Compound; Space group; Method; Heat of formation [eV atom⁻¹]
CdPbSSe; P-6m2; mBEEF; -0.49
ZrW2B2 (zirconium tungsten boride); I4/mmm; TM; -0.35
Al5P3As2; Cm; BEEF-vdW; -0.58
Ba2CoAgC (barium cobalt silver carbide); P4/mmm; MACE-MPA-0 (machine-learned potential); 0.05